Relaxed structures from a DFT study of an extra Br atom in amorphous Ti37Al27C36

They can include metastable forms, forms that only their symmetry keeps from distorting, and reference structures, such as a clean host or a free molecule. Many lattices were held, and may come from another functional. Learned potentials proposed many of the starting structures, and made any amorphous part.

A cell of the glass with one added Br atom (30 Al, 1 Br, 40 C and 40 Ti atoms), relaxed in r2SCAN:
111
Lattice="11.3664 -0.0949 0.0507 -0.0929 10.8277 -0.1301 0.0489 -0.1298 11.0507" pbc="T T T"
Al 2.665 10.575 -0.051
Al 9.947 7.411 0.029
Al 7.808 8.985 0.079
Al 6.513 0.741 0.295
Al 2.075 2.368 0.47
C 10.344 1.123 0.557
C 5.562 2.316 1.116
Al 9.623 5.023 1.102
Al 4.807 9.037 1.07
Ti 7.019 3.901 1.182
Ti 0.675 6.669 1.44
C 11.241 8.498 1.649
Al 8.675 1.231 1.715
C 5.577 5.271 1.747
Ti 7.032 6.946 1.708
Ti 10.987 10.612 1.95
Ti 4.367 0.719 2.001
Ti 10.948 2.708 2.016
Ti 4.295 3.577 2.116
Ti 2.224 9.185 2.186
Ti 3.933 6.634 2.392
Ti 6.926 10.019 2.412
Al 1.83 4.419 2.479
C 11.186 4.847 2.611
C 5.817 8.276 2.644
Ti 9.407 8.354 2.684
C 9.047 10.439 2.746
Al 2.08 1.69 2.868
C 1.829 7.257 3.097
Al 6.365 2.245 3.184
C 0.173 1.398 3.397
Al 8.632 3.332 3.444
C 3.061 -0.027 3.518
C 5.784 0.452 3.552
Al 8.735 5.952 3.619
C 10.324 4.394 3.74
Ti 6.101 5.102 3.735
Al 0.33 8.52 3.786
Ti 4.655 9.535 3.986
C 8.429 9.873 3.962
C 5.024 3.417 4.249
Ti 0.606 6.012 4.324
C 4.596 6.538 4.335
C 10.098 7.306 4.429
C 2.642 9.843 4.403
Ti 9.687 0.908 4.532
Ti 0.605 3.09 4.622
Ti 6.996 7.877 4.578
Ti 4.213 1.543 4.713
Ti 1.033 0.157 4.839
Ti 3.256 4.531 4.828
Ti 2.808 7.753 4.887
C 8.058 2.207 4.994
C 4.909 7.741 5.15
Ti 6.927 0.099 5.308
C 10.613 4.481 5.261
C 7.414 5.734 5.587
Ti 9.544 9.088 5.68
C 2.131 1.732 5.755
Ti 6.556 3.455 5.822
C 1.98 6.054 5.852
Ti 9.674 6.172 6.134
C 5.023 -0.006 6.162
C 10.736 0.081 6.24
C 2.078 3.116 6.165
Ti 5.219 5.999 6.261
C 7.355 9.003 6.307
C 7.88 1.675 6.385
Ti 9.351 3.32 6.534
C 3.135 5.734 6.567
Al 0.748 7.751 6.704
Ti 5.269 8.829 6.832
Ti 3.136 0.141 6.895
C 7.917 4.976 6.853
Ti 0.357 1.914 6.998
Ti 0.79 4.768 7.064
Al 9.118 0.437 7.377
Ti 7.541 7.19 7.414
C 8.263 9.348 7.428
Al 5.703 1.507 7.54
Al 0.259 10.177 7.663
Ti 3.406 3.458 7.841
C 10.973 6.432 7.796
C 10.679 3.448 8.127
C 5.611 6.847 8.068
C 3.714 1.458 8.444
Ti 9.905 8.166 8.474
Al 2.563 8.788 8.514
Ti 6.267 4.814 8.556
Ti 3.648 6.141 8.59
Ti 9.59 5.201 8.735
C 1.952 4.858 8.907
Al 7.234 10.055 8.963
Al 4.476 10.547 9.103
Al 1.864 1.144 9.184
Al 10.038 1.929 9.239
C 6.245 0.823 9.395
Ti 0.834 6.524 9.419
C 4.525 4.309 9.573
Al 5.439 8.07 9.62
Br 8.003 3.268 9.842
Ti 0.436 3.76 9.884
Al 7.671 6.468 10.131
Al 9.955 10.299 10.146
Ti 4.72 2.333 10.17
C 10.848 5.444 10.674
Al 2.811 4.671 10.795
Al 0.712 8.894 10.769
Al 2.99 7.466 10.945
C 10.973 2.143 11.006
Al 5.22 5.656 10.955

A cell of the glass after its guest was taken out (30 Al, 40 C and 40 Ti atoms), relaxed in r2SCAN:
110
Lattice="11.3664 -0.0949 0.0507 -0.0929 10.8277 -0.1301 0.0489 -0.1298 11.0507" pbc="T T T"
Al 9.954 7.37 0.044
Al 7.882 8.978 0.016
Al 2.676 10.539 -0.05
Al 6.617 0.845 0.263
Al 2.153 2.351 0.486
C 10.428 1.09 0.626
Ti 7.025 3.919 1.031
Al 9.61 4.9 0.964
C 5.582 2.33 1.107
Al 4.803 9.018 1.075
Ti 0.667 6.644 1.459
C 11.232 8.485 1.626
Al 8.71 1.211 1.696
C 5.578 5.275 1.739
Ti 6.994 6.988 1.692
Ti 4.395 0.706 1.976
Ti 11.011 2.692 1.964
Ti 11.009 10.619 1.97
Ti 4.311 3.581 2.102
Ti 2.222 9.174 2.204
Ti 3.93 6.626 2.409
Ti 6.926 10.019 2.41
Al 1.861 4.42 2.499
C 11.209 4.808 2.627
C 5.809 8.279 2.663
Ti 9.4 8.376 2.669
C 9.039 10.443 2.755
Al 2.09 1.663 2.858
Al 6.374 2.242 3.13
C 1.819 7.262 3.125
C 0.177 1.403 3.41
Al 8.629 3.338 3.41
C 3.079 -0.028 3.518
Al 8.786 5.948 3.518
C 5.796 0.454 3.559
C 10.331 4.379 3.747
Ti 6.122 5.107 3.711
Al 0.321 8.516 3.807
Ti 4.667 9.535 4.008
C 8.427 9.881 3.977
C 5.037 3.413 4.21
Ti 0.628 6 4.348
C 4.6 6.514 4.355
C 10.075 7.312 4.409
C 2.654 9.849 4.413
Ti 9.69 0.912 4.546
Ti 0.62 3.094 4.615
Ti 7.049 7.85 4.613
Ti 4.231 1.531 4.709
Ti 3.292 4.534 4.84
Ti 1.037 0.164 4.866
Ti 2.822 7.742 4.912
C 8.08 2.219 4.975
C 4.934 7.715 5.16
Ti 6.938 0.102 5.324
C 10.604 4.473 5.27
C 7.419 5.769 5.586
Ti 9.552 9.111 5.702
C 2.118 1.731 5.776
Ti 6.554 3.444 5.781
C 2.008 6.03 5.895
Ti 9.654 6.175 6.104
C 5.035 -0.028 6.167
C 2.058 3.11 6.178
C 10.719 0.119 6.268
C 7.901 1.672 6.349
Ti 5.278 5.979 6.294
C 7.363 8.991 6.327
Ti 9.314 3.328 6.563
C 3.182 5.703 6.585
Al 0.742 7.729 6.718
C 7.877 4.998 6.848
Ti 5.284 8.818 6.844
Ti 3.146 0.125 6.905
Ti 0.348 1.925 7.075
Ti 0.741 4.75 7.073
C 8.266 9.389 7.423
Al 9.146 0.518 7.461
Al 5.679 1.522 7.519
Ti 7.557 7.192 7.471
Al 0.3 10.159 7.618
Ti 3.359 3.436 7.85
C 10.941 6.423 7.796
C 5.638 6.814 8.118
C 10.614 3.409 8.153
C 3.723 1.439 8.445
Ti 9.911 8.217 8.513
Al 2.589 8.776 8.516
Ti 6.353 4.65 8.583
Ti 3.678 6.119 8.61
Ti 9.564 5.21 8.729
C 1.924 4.817 8.897
Al 7.253 10.103 8.958
Al 4.506 10.544 9.118
Al 1.873 1.15 9.199
C 6.277 0.885 9.37
Al 9.218 2.477 9.414
Ti 0.839 6.497 9.406
C 4.532 4.293 9.531
Al 5.535 8.042 9.673
Ti 0.354 3.67 9.864
Al 10.129 -0.187 10.07
Ti 4.752 2.326 10.164
Al 7.693 6.269 10.21
C 10.914 5.445 10.685
Al 0.653 8.933 10.745
Al 2.784 4.639 10.769
C 10.704 2.087 10.872
Al 5.202 5.621 10.942
Al 2.969 7.447 10.956

A cell of the glass with one added Br atom (30 Al, 1 Br, 40 C and 40 Ti atoms), relaxed in r2SCAN:
111
Lattice="11.3664 -0.0949 0.0507 -0.0929 10.8277 -0.1301 0.0489 -0.1298 11.0507" pbc="T T T"
Al 2.714 7.569 -0.032
Al 0.134 8.782 -0.021
Al 2.388 10.388 -0.013
Al 6.47 0.843 0.21
C 10.344 1.853 0.203
Al 8.714 9.212 0.225
Al 9.325 3.977 0.39
Al 9.617 6.711 0.359
Al 2.168 2.361 0.623
Ti 6.81 3.78 0.945
Al 4.752 8.974 1.044
C 5.438 2.266 1.241
Al 8.75 1.395 1.397
Ti 7.009 6.977 1.603
C 5.552 5.274 1.719
Ti 0.674 6.719 1.708
Ti 11.162 0.01 1.793
Ti 4.294 0.666 1.948
Ti 11.089 2.888 2.002
C 0.246 8.941 2.072
Ti 4.285 3.577 2.214
Ti 2.284 9.081 2.312
Ti 6.937 10.006 2.302
Ti 3.983 6.612 2.444
C 9.065 10.472 2.363
Al 1.949 4.534 2.644
C 5.862 8.295 2.578
C -0.006 4.997 2.736
Ti 9.662 8.469 2.662
Al 2.208 1.835 3.096
Al 8.627 3.451 3.149
C 0.234 1.463 3.213
Al 6.444 2.195 3.151
C 1.949 7.103 3.25
Al 9.006 6.031 3.285
C 5.782 0.396 3.468
C 2.872 10.759 3.536
C 10.352 4.395 3.713
Ti 6.208 5.116 3.682
C 8.505 9.946 3.715
Ti 4.611 9.544 4.027
Ti 9.567 1.021 4.12
C 5.114 3.421 4.189
Al 0.521 8.511 4.185
C 4.797 6.59 4.339
Ti 0.645 5.967 4.519
C 10.141 7.329 4.466
Ti 6.994 7.798 4.521
C 2.439 9.702 4.484
Ti 4.338 1.514 4.658
C 8.026 2.244 4.711
Ti 0.443 3.019 4.711
Ti 0.922 0.29 4.823
Ti 3.197 4.156 5.024
Ti 2.938 7.548 5.011
Ti 6.958 0.129 5.197
C 5.003 7.742 5.201
C 10.548 4.455 5.288
C 7.375 5.639 5.598
Ti 9.457 9.158 5.558
C 2.298 1.918 5.682
Ti 6.616 3.411 5.716
C 10.662 1.541 5.786
C 4.995 -0.088 6.057
C 2.049 5.907 6.062
Ti 9.589 6.109 6.1
C 10.471 0.183 6.22
Ti 5.282 5.924 6.297
C 7.417 9.046 6.276
C 1.805 3.094 6.36
Ti 9.396 3.169 6.394
C 3.297 5.524 6.596
Ti 3.07 0.009 6.778
Ti 5.363 8.877 6.821
C 7.806 4.91 6.873
Al 0.816 7.447 6.919
Al 5.16 1.662 7.105
Ti 0.56 4.675 7.171
Al 0.471 9.939 7.307
Ti 0.441 1.815 7.357
Ti 7.518 7.096 7.375
Br 7.547 1.461 7.478
C 8.301 9.098 7.455
C 10.774 6.32 7.885
Al 9.552 -0.15 8.04
Ti 3.168 3.486 7.98
C 5.553 6.879 8.082
C 10.522 3.22 8.201
C 3.941 1.458 8.555
Ti 3.517 6.19 8.565
Ti 9.836 8.072 8.618
Al 2.535 8.838 8.646
Ti 6.335 4.646 8.758
Ti 9.37 4.947 8.766
C 1.754 4.753 8.964
Al 2.151 1.124 9.242
Al 7.311 9.522 9.236
Al 4.585 10.646 9.326
Al 9.419 2.048 9.439
C 4.38 4.488 9.533
Ti 0.591 6.323 9.595
Al 5.111 8.096 9.597
Ti 0.395 3.459 9.881
C 8.013 3.512 9.921
C 6.75 2.945 9.972
Al 7.536 6.803 9.996
Al 11.11 0.104 10.088
Ti 4.807 2.559 10.235
C 10.708 5.013 10.688
Al 2.717 4.644 10.813
Al 5.121 5.766 10.963

A cell of the glass with one added Br atom (30 Al, 1 Br, 40 C and 40 Ti atoms), relaxed in r2SCAN:
111
Lattice="11.3664 -0.0949 0.0507 -0.0929 10.8277 -0.1301 0.0489 -0.1298 11.0507" pbc="T T T"
Al 5.046 5.991 -0.041
Al 2.758 7.629 0
Al 0.184 8.794 0.034
Al 2.379 10.479 -0.023
Al 6.213 0.19 0.113
C 10.19 1.797 0.124
Al 9.348 3.893 0.238
Al 8.581 9.099 0.232
Al 9.75 6.68 0.414
Al 2.086 2.344 0.527
C 5.55 2.228 1.018
Ti 6.84 3.927 0.954
Al 4.778 8.886 1.267
Al 8.615 1.377 1.37
Ti 7.002 7.1 1.603
C 5.543 5.331 1.731
Ti 11.13 0.093 1.848
Ti 0.68 6.781 1.799
Ti 4.335 0.661 1.925
Ti 11.076 2.944 1.961
C 0.252 9.01 2.095
Ti 4.312 3.547 2.166
Ti 2.3 9.13 2.317
Ti 6.995 10.055 2.352
Ti 3.923 6.568 2.53
C 9.124 10.612 2.513
Al 2.015 4.537 2.584
Ti 9.667 8.529 2.661
C 0.113 4.916 2.847
C 5.976 8.32 2.771
Al 2.175 1.734 2.906
Al 6.429 2.202 3.05
Al 8.64 3.454 3.221
Al 9.016 6.042 3.225
C 0.22 1.553 3.295
C 1.966 7.169 3.307
C 5.792 0.425 3.471
C 3.03 -0.058 3.619
Ti 6.235 5.135 3.676
C 10.392 4.411 3.769
C 8.571 10.037 3.782
Al 0.533 8.515 4.142
Ti 4.673 9.56 4.079
C 5.12 3.414 4.161
Ti 9.725 1.018 4.388
C 4.722 6.522 4.434
C 10.145 7.315 4.4
C 2.528 9.747 4.497
Ti 4.278 1.536 4.63
Ti 0.693 3.195 4.572
Ti 0.727 5.993 4.564
Ti 7.069 7.778 4.605
Ti 1.03 0.299 4.768
C 8.086 2.28 4.78
Ti 3.427 4.503 4.971
Ti 2.972 7.622 5.092
Ti 6.993 0.112 5.236
C 5.04 7.747 5.244
C 10.61 4.459 5.308
Ti 9.617 9.142 5.539
C 2.124 1.766 5.748
Ti 6.613 3.454 5.691
C 7.394 5.736 5.684
C 5.033 -0.07 6.061
C 10.76 0.116 6.146
C 8.045 1.662 6.128
C 2.08 5.968 6.109
Ti 9.634 6.115 6.056
C 2.036 3.108 6.237
C 7.5 9.063 6.3
Ti 5.325 6.006 6.389
Ti 9.331 3.281 6.493
Ti 3.08 -0.081 6.715
C 3.303 5.653 6.734
C 7.875 4.947 6.919
Al 0.799 7.544 6.9
Ti 5.44 8.942 6.952
Ti 0.373 1.838 7.097
Ti 0.588 4.692 7.136
Al 9.138 0.427 7.223
Al 5.342 1.572 7.16
C 8.56 9.178 7.348
Ti 7.613 7.191 7.393
Al 0.308 10.031 7.411
Ti 3.234 3.584 7.939
C 10.839 6.335 7.892
C 10.504 3.241 8.186
C 5.693 6.935 8.175
C 3.853 1.514 8.455
Ti 3.653 6.273 8.708
Ti 9.959 8.101 8.655
Al 2.401 8.797 8.669
Ti 6.388 4.746 8.788
Ti 9.418 5.037 8.787
C 1.816 4.785 8.959
Al 2.019 1.212 9.088
Br 6.877 2.168 9.062
Al 7.913 9.952 9.05
Al 4.219 10.608 9.105
C 6.001 9.953 9.217
Al 9.479 1.896 9.281
C 4.47 4.435 9.643
Ti 0.66 6.329 9.606
Ti 0.414 3.465 9.805
Al 5.52 8.135 9.769
Al 7.736 6.713 10.022
Al 11.057 -0.004 10.082
Ti 4.531 2.483 10.301
C 7.888 4.606 10.268
Al 2.736 4.661 10.822
C 10.876 4.965 10.832

A cell of the glass after its guest was taken out (30 Al, 40 C and 40 Ti atoms), relaxed in r2SCAN:
110
Lattice="11.3664 -0.0949 0.0507 -0.0929 10.8277 -0.1301 0.0489 -0.1298 11.0507" pbc="T T T"
Al 2.751 7.601 0.01
Al 0.163 8.821 -0.013
Al 2.343 10.485 -0.004
C 10.191 1.852 0.129
Al 6.269 0.323 0.159
Al 8.514 9.079 0.172
Al 9.341 3.906 0.334
Al 9.706 6.682 0.404
Al 2.111 2.362 0.525
C 5.508 2.154 0.948
Ti 6.8 3.804 0.851
Al 4.783 8.888 1.239
Al 8.651 1.341 1.366
Ti 7.02 7.052 1.605
C 5.548 5.289 1.712
Ti 0.684 6.792 1.788
Ti 11.148 0.081 1.851
Ti 4.323 0.629 1.95
Ti 11.104 2.928 1.971
C 0.24 8.986 2.059
Ti 4.339 3.524 2.166
Ti 2.304 9.122 2.321
Ti 7.002 10.026 2.367
Ti 3.969 6.565 2.522
C 9.134 10.615 2.528
Al 2.04 4.557 2.566
Ti 9.662 8.538 2.668
C 0.136 4.917 2.836
C 5.958 8.297 2.751
Al 2.191 1.745 2.917
Al 6.462 2.194 3.099
Al 8.658 3.461 3.168
Al 9.035 6.045 3.231
C 0.24 1.547 3.298
C 1.968 7.18 3.318
C 5.805 0.416 3.479
C 3.05 -0.068 3.616
C 10.404 4.413 3.745
Ti 6.24 5.131 3.679
C 8.574 10.042 3.797
Al 0.52 8.523 4.132
Ti 4.686 9.547 4.074
C 5.137 3.404 4.179
Ti 9.736 1.029 4.395
C 10.136 7.327 4.405
C 4.724 6.509 4.451
C 2.547 9.766 4.507
Ti 0.707 3.214 4.561
Ti 0.741 6.004 4.563
Ti 7.109 7.785 4.614
Ti 4.293 1.534 4.657
Ti 1.036 0.293 4.781
C 8.08 2.3 4.753
Ti 3.445 4.532 4.97
Ti 2.977 7.632 5.116
Ti 7.001 0.126 5.244
C 5.056 7.739 5.245
C 10.608 4.484 5.285
Ti 9.618 9.151 5.575
C 2.147 1.782 5.733
Ti 6.608 3.438 5.736
C 7.41 5.741 5.662
C 5.054 -0.02 6.087
C 8.093 1.671 6.093
C 2.088 5.979 6.14
Ti 9.634 6.14 6.065
C 10.773 0.137 6.167
C 2.049 3.126 6.22
C 7.498 9.071 6.308
Ti 5.367 6.025 6.425
Ti 9.33 3.312 6.465
C 3.33 5.668 6.745
Ti 3.11 -0.017 6.753
C 7.841 4.968 6.904
Al 0.765 7.559 6.918
Ti 5.455 8.976 6.905
Ti 0.402 1.857 7.068
Ti 0.569 4.697 7.139
Al 9.175 0.525 7.253
Al 5.454 1.567 7.328
Ti 7.633 7.201 7.433
C 8.511 9.285 7.375
Al 0.291 10.066 7.459
Ti 3.219 3.59 7.931
C 10.804 6.341 7.919
C 10.487 3.18 8.16
C 5.705 6.997 8.235
C 3.814 1.493 8.452
Ti 3.689 6.292 8.704
Ti 9.911 8.157 8.669
Al 2.389 8.804 8.686
Ti 6.489 4.483 8.776
Ti 9.419 4.96 8.784
C 1.795 4.754 8.946
Al 1.969 1.185 9.103
Al 7.937 10.189 9.057
C 6.03 10.163 9.241
Al 4.188 10.608 9.155
Al 9.074 2.138 9.373
C 4.514 4.406 9.611
Ti 0.643 6.313 9.604
Ti 0.346 3.413 9.812
Al 5.635 8.272 9.78
C 7.927 3.723 10.014
Al 7.655 6.626 10.008
Al 10.86 0.083 10.066
Ti 4.502 2.453 10.254
Al 2.751 4.667 10.784
C 10.791 4.972 10.759
Al 5.181 5.832 10.949

A cell of the glass with one added Br atom (30 Al, 1 Br, 40 C and 40 Ti atoms), relaxed in r2SCAN:
111
Lattice="11.3664 -0.0949 0.0507 -0.0929 10.8277 -0.1301 0.0489 -0.1298 11.0507" pbc="T T T"
Al 9.875 7.162 0.032
Al 7.899 8.965 0.036
Al 2.596 10.492 -0.044
C 10.21 1.417 0.206
Al 6.445 0.642 0.277
Al 2.305 2.419 0.487
Al 9.383 4.694 0.647
Ti 7.011 3.737 1.095
Al 4.81 8.971 1.07
C 5.512 2.22 1.17
Ti 0.619 6.712 1.51
Al 8.679 1.313 1.557
Ti 7.011 6.941 1.616
C 5.611 5.204 1.733
C 0.096 8.81 1.769
Ti 11.061 -0.073 1.866
Ti 4.332 0.644 2.006
Ti 10.956 2.787 1.972
Ti 4.313 3.529 2.179
Ti 2.258 9.09 2.234
Al 1.912 4.48 2.438
Ti 3.97 6.579 2.374
Ti 6.942 9.982 2.381
C 5.851 8.249 2.641
Ti 9.514 8.458 2.631
C 9.057 10.515 2.609
C 11.323 4.724 2.76
Al 2.119 1.669 2.862
C 1.864 7.136 3.133
Al 6.375 2.171 3.19
C 0.181 1.447 3.298
Al 8.948 5.946 3.272
C 2.938 10.749 3.41
Al 8.611 3.335 3.467
C 5.775 0.387 3.553
Ti 6.192 5.066 3.704
C 10.343 4.339 3.792
Al 0.39 8.493 3.916
C 8.496 9.93 3.865
Ti 4.633 9.509 4.014
C 5.09 3.382 4.237
C 4.647 6.454 4.326
Ti 9.713 0.896 4.416
Ti 0.613 5.967 4.375
C 10.051 7.3 4.372
C 2.517 9.738 4.384
Ti 7.076 7.761 4.543
Ti 0.7 3.103 4.566
Ti 0.944 0.184 4.838
Ti 4.205 1.528 4.774
Ti 3.336 4.499 4.823
Ti 2.889 7.596 4.928
C 8.086 2.128 5.02
C 4.986 7.675 5.114
Ti 6.964 0.042 5.261
C 10.633 4.378 5.323
C 7.367 5.675 5.643
Ti 9.568 9.116 5.649
C 2.1 1.635 5.696
Ti 6.609 3.446 5.806
C 1.975 5.983 5.886
Ti 9.624 6.076 6.049
C 2.257 3.003 6.089
C 5.011 -0.047 6.179
C 7.399 8.927 6.189
C 10.701 0.246 6.304
Ti 5.25 5.981 6.28
C 7.813 1.647 6.43
Ti 2.932 10.459 6.432
Ti 9.398 3.186 6.596
C 3.158 5.699 6.588
Al 0.72 7.715 6.708
Ti 5.336 8.787 6.791
C 7.923 4.908 6.875
Ti 0.671 4.747 7.056
Ti 0.589 1.821 7.259
Ti 7.57 7.146 7.382
C 8.185 9.332 7.359
Al 9.099 0.442 7.49
Al 5.951 1.415 7.454
Ti 3.462 3.817 7.701
Al 0.151 10.105 7.681
C 10.899 6.375 7.771
C 5.65 6.874 8.056
C 10.709 3.259 8.223
Br 3.054 1.479 8.461
Ti 9.827 8.073 8.506
Ti 6.381 4.686 8.607
Ti 3.702 6.244 8.637
Al 2.413 8.767 8.575
Ti 9.543 5.03 8.753
C 1.899 4.85 8.898
Al 7.181 10.044 8.928
Al 4.481 10.246 9.178
C 6.044 0.755 9.351
Ti 0.77 6.513 9.412
Al 9.472 2.226 9.53
C 4.496 4.469 9.506
Al 5.596 7.985 9.675
Ti 0.53 3.718 9.849
C 8.223 3.842 10.043
Al 9.683 10.445 10.006
C 6.977 3.29 10.074
Al 7.724 6.406 10.054
Al 0.641 0.949 10.166
Ti 5.162 2.568 10.189
C 10.94 5.279 10.705
Al 2.842 4.711 10.766
Al 0.489 8.892 10.762
Al 5.26 5.638 10.953
Al 2.893 7.499 10.968

A cell of the glass after its guest was taken out (30 Al, 40 C and 40 Ti atoms), relaxed in r2SCAN:
110
Lattice="11.3664 -0.0949 0.0507 -0.0929 10.8277 -0.1301 0.0489 -0.1298 11.0507" pbc="T T T"
Al 2.826 7.579 -0.062
Al 2.704 10.41 -0.082
Al 9.8 7.096 0.036
C 10.347 1.504 0.142
Al 7.943 9.035 0.056
Al 6.469 0.614 0.278
Al 2.387 2.307 0.392
Al 9.334 4.633 0.616
Ti 6.981 3.731 1.083
Al 4.838 8.915 1.134
C 5.522 2.193 1.177
Al 8.73 1.357 1.51
Ti 0.597 6.729 1.549
Ti 7.03 6.928 1.597
C 5.601 5.204 1.718
Ti 11.11 -0.012 1.828
C 0.165 8.894 1.806
Ti 4.363 0.618 2.016
Ti 10.986 2.827 1.973
Ti 4.307 3.515 2.16
Ti 2.291 9.103 2.284
Ti 3.948 6.548 2.389
Ti 6.985 10.002 2.397
Al 1.908 4.495 2.46
Ti 9.558 8.504 2.596
C 9.112 10.56 2.579
C 11.3 4.8 2.746
C 5.934 8.241 2.675
Al 2.161 1.699 2.853
Al 6.382 2.162 3.183
Al 9.026 5.967 3.202
C 1.854 7.167 3.168
C 0.238 1.467 3.291
Al 8.613 3.348 3.454
C 3.035 -0.039 3.584
C 5.788 0.38 3.58
Ti 6.19 5.059 3.69
C 10.356 4.344 3.786
C 8.551 9.986 3.835
Al 0.4 8.505 3.954
Ti 4.654 9.485 4.008
C 5.077 3.371 4.234
C 4.627 6.425 4.349
Ti 9.762 0.929 4.42
Ti 0.647 5.975 4.409
C 10.049 7.321 4.356
C 2.571 9.77 4.442
Ti 7.07 7.694 4.547
Ti 0.694 3.1 4.604
Ti 0.981 0.192 4.837
Ti 4.227 1.497 4.772
Ti 3.33 4.501 4.844
Ti 2.887 7.623 4.95
C 8.104 2.138 5.021
C 4.974 7.643 5.132
Ti 6.986 0.05 5.298
C 10.638 4.401 5.32
C 7.366 5.673 5.618
Ti 9.546 9.11 5.613
Ti 6.613 3.452 5.768
C 2.021 5.962 5.94
C 2.225 1.627 5.987
Ti 9.634 6.099 6.042
C 7.395 8.923 6.137
C 5.04 -0.054 6.221
C 2.094 3.06 6.204
C 10.686 0.168 6.277
Ti 5.262 5.945 6.31
C 7.807 1.67 6.431
Ti 2.962 10.563 6.481
Ti 9.367 3.229 6.58
C 3.192 5.595 6.639
Al 0.755 7.653 6.767
Ti 5.345 8.772 6.793
C 7.904 4.929 6.86
Ti 0.711 4.706 7.092
Ti 0.427 1.817 7.166
Ti 7.566 7.147 7.333
C 8.12 9.354 7.338
Al 9.08 0.44 7.473
Al 5.86 1.499 7.469
Al 0.168 10.059 7.62
Ti 3.375 3.522 7.826
C 10.885 6.362 7.8
C 5.661 6.873 8.123
C 10.646 3.269 8.221
Ti 9.79 8.082 8.511
Ti 6.383 4.68 8.636
Ti 3.651 6.157 8.619
Al 2.488 8.76 8.587
Ti 9.499 5.055 8.77
Al 7.111 9.997 8.928
Al 4.308 10.642 8.912
C 1.862 4.764 8.957
C 6.119 0.787 9.355
Al 9.442 2.213 9.503
C 4.465 4.406 9.467
Ti 0.745 6.455 9.454
Al 5.245 8.169 9.599
Al 0.845 0.861 9.902
Ti 0.473 3.633 9.87
Al 7.578 6.616 9.946
C 8.199 3.804 10.042
Al 9.771 10.49 9.991
C 6.943 3.289 10.07
Ti 5.153 2.502 10.182
C 10.893 5.231 10.71
Al 2.834 4.644 10.793
Al 0.469 8.857 10.777
Al 5.236 5.663 10.929

A cell of the glass after its guest was taken out (30 Al, 40 C and 40 Ti atoms), relaxed in r2SCAN:
110
Lattice="11.3664 -0.0949 0.0507 -0.0929 10.8277 -0.1301 0.0489 -0.1298 11.0507" pbc="T T T"
Al 2.657 10.373 -0.095
Al 2.796 7.52 -0.047
Al 9.775 7.022 0.106
Al 8.335 9.213 0.114
C 10.31 1.664 0.221
Al 6.445 0.604 0.276
Al 2.223 2.24 0.424
Al 9.242 4.588 0.611
Ti 6.906 3.713 1.071
Al 4.824 8.928 1.093
C 5.458 2.17 1.16
Al 8.697 1.408 1.505
Ti 0.59 6.74 1.629
Ti 7.04 6.937 1.6
C 5.582 5.213 1.724
Ti 11.086 0.042 1.801
C 0.199 8.945 1.94
Ti 4.323 0.609 2.014
Ti 10.973 2.877 1.954
Ti 4.27 3.509 2.158
Ti 2.285 9.08 2.26
Ti 3.989 6.566 2.403
Ti 6.962 9.988 2.373
Al 1.94 4.575 2.524
C 9.086 10.566 2.538
C 5.902 8.241 2.643
Ti 9.604 8.517 2.633
C -0.012 4.868 2.793
Al 2.143 1.716 2.881
Al 6.365 2.156 3.188
C 1.889 7.099 3.174
C 0.194 1.511 3.27
Al 8.99 6.001 3.27
Al 8.578 3.383 3.439
C 2.898 10.753 3.456
C 5.76 0.369 3.557
Ti 6.186 5.047 3.689
C 10.317 4.384 3.816
C 8.532 9.997 3.807
Al 0.459 8.512 4.04
Ti 4.621 9.482 4.011
C 5.054 3.365 4.244
Ti 9.71 0.961 4.393
C 4.652 6.432 4.354
C 10.087 7.331 4.409
C 2.478 9.717 4.428
Ti 0.611 5.994 4.474
Ti 0.655 3.164 4.556
Ti 7.043 7.718 4.562
Ti 0.957 0.24 4.79
Ti 4.22 1.482 4.754
Ti 3.326 4.478 4.889
C 8.053 2.142 4.998
Ti 2.898 7.57 4.963
C 4.976 7.653 5.144
Ti 6.96 0.045 5.266
C 10.588 4.418 5.349
C 7.366 5.695 5.627
Ti 9.519 9.134 5.587
C 2.145 1.687 5.825
Ti 6.592 3.446 5.771
C 2.004 5.952 5.998
Ti 9.608 6.116 6.087
C 5.006 -0.05 6.204
C 10.649 0.19 6.207
C 2.018 3.083 6.197
C 7.393 8.972 6.195
Ti 5.265 5.934 6.306
C 7.806 1.646 6.415
Ti 2.919 10.57 6.472
Ti 9.308 3.235 6.583
C 3.204 5.601 6.646
Al 0.756 7.582 6.811
Ti 5.313 8.777 6.802
C 7.859 4.949 6.885
Ti 0.413 1.82 7.138
Ti 0.626 4.679 7.104
Ti 7.545 7.178 7.363
C 8.21 9.326 7.378
Al 0.248 10.031 7.398
Al 9.101 0.446 7.484
Al 5.916 1.443 7.462
Ti 3.202 3.441 7.92
C 10.829 6.376 7.861
C 5.614 6.836 8.114
C 10.565 3.232 8.222
Ti 3.613 6.119 8.625
Ti 9.803 8.187 8.589
Al 2.461 8.738 8.601
Ti 6.364 4.722 8.677
Ti 9.452 5.049 8.797
Al 4.398 10.522 8.91
Al 2.098 0.987 9.046
C 1.798 4.722 8.951
Al 7.209 9.907 9.006
C 6.158 0.72 9.34
Al 9.33 2.178 9.517
C 4.423 4.382 9.479
Ti 0.695 6.378 9.512
Al 5.195 8.11 9.59
Ti 0.417 3.486 9.849
Al 10.776 0 9.988
C 8.126 3.795 10.05
Al 7.562 6.76 9.978
C 6.877 3.261 10.061
Ti 5.092 2.469 10.17
C 10.848 5.128 10.726
Al 2.794 4.556 10.788
Al 5.193 5.653 10.943
Al 0.433 8.773 10.917
